Simulation summary

compound; symmetry; theory; remark; result
Hf2NiPdCu2Ga2; P-4m2; r2SCAN; -; volume 15 Å³ per atom
cubic Ga₈As₇P; F4̄3m; r2SCAN; -; "electron density of states mass 0.066 m_e; effective density of conduction states at 300 K 4.3e+17 per cm³; distance to the next conduction band 0.22 eV; hole mass 0.37 m_e; hole density of states mass 1.2 m_e; effective density of valence states at 300 K 3.5e+19 per cm³"
orthorhombic Ca₃Zn₈Al₃; Immm; r2SCAN; -; "unscreened plasma energy of free electrons 4.49 eV; least unscreened plasma energy over polarisations 3.70 eV; lowest plasmon 13.02 eV; plasmonic quality −ε1/ε2 at 633 nm 0.56; sunlight absorbed by an opaque piece 29 %; daylight through a 10 nm film 19 %"
monoclinic V₄O₉; C2/m; r2SCAN+U; -; magnetisation 0.13 T
trigonal CsLaCdBr₆; P3̄1c; r2SCAN+rVV10 shifted to the HSE06 gap; -; "onset of direct absorption at 1 per μm 4.77 eV; calculated onset above band gap 0.11 eV; onset of direct absorption at 10 per μm 5.06 eV; direct absorption at 589 nm 0.00 per μm; efficiency of an ideal solar cell 0.5 μm thick by direct absorption 0.0 %"
YCu3Se3; R-3; r2SCAN; -; "elastic constant (C11) 117 GPa; elastic constant (C12) 44.0 GPa; elastic constant (C13) 39.5 GPa; elastic constant (C33) 125 GPa; elastic constant (C44) 16.2 GPa; elastic constant (C14) 1.4 GPa"
Sr2CuSi; R3m; r2SCAN+rVV10; -; "electrons per atom (filled shells, Cu 3d) 9.8; band centre from the Fermi level (filled shells, Cu 3d) -3.25 eV; electrons per atom (filled shells, Si 3p) 4.0; band centre from the Fermi level (filled shells, Si 3p) -2.02 eV"
monoclinic V₅W₂Mo₄; C2/m; r2SCAN; -; "electrons per atom (filled shells, V 3d) 3.9; band centre from the Fermi level (filled shells, V 3d) -1.47 eV; electrons per atom (filled shells, W 5d) 5.0; band centre from the Fermi level (filled shells, W 5d) -2.62 eV; electrons per atom (filled shells, Mo 4d) 5.3; band centre from the Fermi level (filled shells, Mo 4d) -2.42 eV"
monoclinic LaNb₂O₆; C2/m; r2SCAN; -; "elastic constant (C11) 169 GPa; elastic constant (C12) 57.9 GPa; elastic constant (C13) 97.8 GPa; elastic constant (C22) 396 GPa; elastic constant (C23) 85.9 GPa; elastic constant (C33) 230 GPa"
triclinic Ca₂TiWO₆; P1̄; HSE06; -; calculated least direct gap 0.69 eV
orthorhombic Ag₃RhF₆; Fmmm; r2SCAN; -; "electron mass (along b) 0.45 m_e; electron mass (along c) 0.71 m_e; electron mass (along a) 0.82 m_e"
orthorhombic FrPbBi; Imm2; r2SCAN+rVV10; -; distance to the next valence band 0.42 eV
Pb(OH)I; Pnma; HSE06; -; calculated band gap 3.7 eV
monoclinic C₁₀H₁₆BrN₃; Cc; r2SCAN+rVV10; -; "nearest neighbours (H–N) 1.01 Å; nearest neighbours (C–H) 1.08 Å; nearest neighbours (C–N) 1.33 Å; nearest neighbours (C–C) 1.39 Å; nearest neighbours (H–Br) 2.40 Å"
Ca2Pd3Sb2; C2/m; r2SCAN; -; elastic constant (C46) 1.4 GPa
tetragonal Mg₃₀FeSnO₃₂; P4/mmm; r2SCAN+U; -; "electron mass (in the ab plane) 3.6 m_e; electron mass (along c) 2.4 m_e"
rhombohedral Cs₂TlAl₃F₁₂; R3̄m; r2SCAN; -; electron effective mass 1.90 electron masses
CrFeCoGe; Imm2; r2SCAN; -; formation energy 0.0 eV per atom
monoclinic MgTe₃O₈; C2/c; r2SCAN shifted to the HSE06 gap; -; "onset of direct absorption at 1 per μm 3.70 eV; calculated onset above band gap 0.17 eV; onset of direct absorption at 10 per μm 4.12 eV; direct absorption at 589 nm 0.00 per μm; efficiency of an ideal solar cell 0.5 μm thick by direct absorption 0.6 %"
rhombohedral TlMnIn₄S₈; R3m; r2SCAN; -; formation energy -0.7 eV per atom
monoclinic SrDyF₅; C2/c; r2SCAN; 4f levels left out; "energy above hull 17 meV/atom; density 6.05 g/cm³"
tetragonal Sc₂Hf₂Sn₂N; I4/mmm; r2SCAN; -; "shear modulus 46.0 GPa; Young's modulus 121 GPa; Poisson ratio 0.31; density 8.12 g/cm³; hydrostatic bulk modulus 107 GPa; universal anisotropy index 0.91"
cubic TiNiIrAl; F4̄3m; r2SCAN; -; "bulk over shear modulus 2.39; longitudinal sound speed 5.73 km/s; transverse sound speed 2.97 km/s; mean sound speed 3.32 km/s; Debye temperature 416 K; minimum lattice thermal conductivity 1.1 W/(m K)"
orthorhombic Y₃Zn₉Sn₂; Immm; r2SCAN; -; "unscreened plasma energy of free electrons 4.02 eV; least unscreened plasma energy over polarisations 3.43 eV; lowest plasmon 13.45 eV; plasmonic quality −ε1/ε2 at 633 nm 0.15; sunlight absorbed by an opaque piece 38 %; daylight through a 10 nm film 22 %"
orthorhombic BaCa₂Ga₂Ge₂; Immm; r2SCAN; -; "absorption of a small sphere in water (400 to 700 nm) 12 μm²/μm³; absorption of a small sphere in water (700 to 1350 nm) 4.9 μm²/μm³"
Cs2KCl3; P-3m1; r2SCAN+rVV10; -; distance to the next valence band 0.00 eV
monoclinic V₄GaAl₃; C2/m; r2SCAN; -; "nearest neighbours (V–Al) 2.67 Å; nearest neighbours (V–Ga) 2.67 Å"
hexagonal BaRh₂In; P6₃/mmc; r2SCAN; -; "permittivity at 633 nm (ε1) 4.2; permittivity at 633 nm (ε2) 12"
tetragonal SrAu₂InGa; P4/nmm; r2SCAN; -; "quadrupole coupling size (In) 5.07 MHz; highest NQR line (In) 0.844 MHz; field gradient Vzz (Ga) -2.08 ×10²¹ V/m²; field gradient's asymmetry (Ga) 0.00; quadrupole coupling size (Ga) 8.61 MHz; highest NQR line (Ga) 4.30 MHz"
CoPd4Cu; P4/mmm; r2SCAN; -; "field gradient Vzz (Co) -5.00 ×10²¹ V/m²; field gradient's asymmetry (Co) 0.00; quadrupole coupling size (Co) 50.8 MHz; highest NQR line (Co) 10.9 MHz; field gradient Vzz (Cu) -0.90 ×10²¹ V/m²; field gradient's asymmetry (Cu) 0.00"
V5WSi2; P-4m2; r2SCAN; -; "unscreened plasma energy of free electrons 2.94 eV; least unscreened plasma energy over polarisations 2.66 eV; lowest plasmon 21.17 eV; sunlight absorbed by an opaque piece 39 %; daylight through a 10 nm film 14 %; width of hyperbolic range 0.00 eV"
monoclinic Sr₂GdIrO₆; C2/m; r2SCAN; -; "magnetisation 0.42 T; spin polarisation at Fermi level 100 %"